Q: What does transition-state theory on rev-vdW-DF2//r2SCAN+rVV10 give for bis(ethylcyclopentadienyl)ruthenium adsorbed on a full inhibitor layer of acetylacetone (enol) (bound by Hacac + OH* → C5H7O2* + H2O; 2.0 per nm²), less one molecule per cell, on amorphous TiO₂ surface bearing 4.1 OH groups per nm² (1.46 nm² cell) (remark: not checked against measurements; one patch of a glass that a learned potential made; with estimated vibrations)?
A: The Arrhenius activation energy of molecular desorption (250 °C) is 0.75 eV, the log10 of the rate constant of molecular desorption in s⁻¹ (150 °C) is 9.3, the log10 of the rate constant of molecular desorption in s⁻¹ (250 °C) is 11.0 and the log10 of the rate constant of molecular desorption in s⁻¹ (350 °C) is 12.2.

Task: estimate the PBEsol (partly with r2SCAN force constants) + T-matrix and Boltzmann transport result for nitrogen on the oxygen site (N(O)) in α-Al₂O₃ (neutral, 1 unpaired electron, 1e20 defects/cm³) (remark: the same calculation in r2SCAN missed its lab check; leaves out scattering by the defect's spin or reorientation).
Answer: mean phonon-defect scattering rate from the force-constant change alone (2 THz) 0.053 ns⁻¹, mean phonon-defect scattering rate from the force-constant change alone (3 THz) 0.30 ns⁻¹, mean phonon-defect scattering rate from the force-constant change alone (4 THz) 1.1 ns⁻¹, mean phonon-defect scattering rate from the force-constant change alone (6 THz) 10 ns⁻¹, mean phonon-defect scattering rate from the force-constant change alone (8 THz) 30 ns⁻¹ and mean phonon-defect scattering rate from the force-constant change alone (12 THz) 51 ns⁻¹

Q: What does r2SCAN+rVV10 give for w-Zn₀.₆₆₇Mg₀.₃₃₃O with a 180° domain wall on (101̄0) (the zigzag inversion boundary IDB*, one random arrangement of 216 sites)?
A: The mean bond length of Zn (inside a domain) is 1.971 Å, the mean bond length of Mg (inside a domain) is 1.961 Å, the mean bond length of Zn (at the wall) is 1.970 Å and the mean bond length of Mg (at the wall) is 1.958 Å.

Task: estimate the ωB97M-V/C-PCM//B3LYP-D4 result for the aqueous cleavage of the Si-O bond of Si(OH)-O at a corner of the cage Si4O6, whose other corners bear H (a cluster model of SiO2) by water (3 further explicit waters, in pure water, associative path) (remark: this method missed its lab check; in ωB97M-V/SMD it lies below a neighboring minimum, so is no barrier from that side).
Answer: Gibbs energy of the second transition state relative to the separated reactants (H transfer, 25 °C) 47.3 kJ/mol

Q: What does B2GP-PLYP-D3(BJ)//ωB97X-D3(BJ) give for gaseous ZrCl2I (name: dichloroiodozirconium) (remark: not checked against measurements; a ground state's spin is unsure)?
A: The adiabatic electron affinity is 1.46 eV.

Q: What does HSE06 give for an O vacancy (charge +1; the missing O was bonded to 2 In and 1 Ga; nearest metals In at 1.1 Å, In at 2.4 Å, Ga at 2.9 Å, Ga at 3.3 Å and Zn at 3.7 Å) in a-InGaZnO₄ obtained at a quenching rate of 270 K ps⁻¹ (remark: not checked against measurements; a learned potential made the glass; the structure isn't a minimum in HSE06)?
A: The energy relative to the mean of the two neighbouring charge states (positive if this form is never stable) is 0.53 eV.

Q: What does optB86b-vdW give for a 5-layer stack of WS2 in AbA CaC BcB CaC AcA stacking (sites lettered from the bottom, anions in capitals) (remark: not checked against measurements)?
A: The spacing between the facing atomic planes of layers 1 and 2 (from the bottom) is 3.067 Å, the spacing between the facing atomic planes of layers 2 and 3 (from the bottom) is 3.066 Å, the spacing between the facing atomic planes of layers 3 and 4 (from the bottom) is 3.066 Å and the spacing between the facing atomic planes of layers 4 and 5 (from the bottom) is 3.075 Å.

Task: estimate the RPBE//rev-vdW-DF2 result for the reaction Co(EtCp)2* → Co(cyclo[C(CHCH3)CHCHCHCH])(EtCp)* + H* on Al/Co-terminated CoAl(110) precovered with 1.9 CH3CH(CH2)CH3 per nm² (1.6 nm² cell) (remark: the program warned about an electronic state; the reactant is unbound in this method, so this means little).
Answer: activation barrier from the adsorbed reactant 1.14 eV

Q: What does r2SCAN+rVV10 give for one NO molecule in a-SiN:H with 20 at.% H (Si₄₄N₆₂H₂₆ model) (at one cell's lowest site, centred 2.97 Å from the nearest atom of the undisturbed glass, closest contact N to H 2.44 Å) (remark: not checked against measurements; the glass is a bond-switching model; the search can miss sites where the gas takes an electron or reacts; a lower site may be missing)?
A: The solution energy (from the free gas, negative if bound) is -0.44 eV and the zero-point correction to the solution energy is 0.02 eV.

Q: What does HSE06 on r2SCAN geometries give for an O atom (bonded to 1 In and 2 Ga; 2.07 Å from the defect) at interstitial H (charge +1; as a hydroxyl; nearest metals In at 2.6 Å, In at 2.7 Å, Ga at 2.9 Å, In at 3.0 Å and Ga at 3.1 Å) in amorphous mixed oxide of indium, gallium and zinc in the atomic proportions 3:1:2 (remark: such values missed their lab check; a learned potential made the glass)?
A: The quadrupole coupling C_Q of ¹⁷O is 4.50 MHz.

Task: estimate the rev-vdW-DF2//r2SCAN+rVV10 result for the reaction EtOH → OEt* + H* (by O-H scission; EtOH = ethanol) on bare Pt(111) (1.07 nm² cell) (remark: r2SCAN+rVV10 missed its lab check on barriers; its electronic state is in doubt).
Answer: activation barrier (from the adsorbed state) 0.82 eV and transition-state energy (relative to the separated reactants) 0.18 eV

Q: What does r2SCAN on r2SCAN+rVV10 geometries give for an F atom (bonded to Hf; F-Hf 1.94 Å; one of 2 alike) of intact adsorbed HfF4 on CH₃-functionalized a-SiO₂ with 4.1 Si-CH₃ sites per nm² (coverage 0.69 per nm²) (remark: one small patch, and a learned potential made the glass)?
A: The Bader charge of F (ground state) is -0.73 e, the Bader charge of F (with the core hole, counting its charge) is 0.04 e and the adsorbate's gain of Bader electrons with the core hole (which overstates the charge transfer) is 0.09.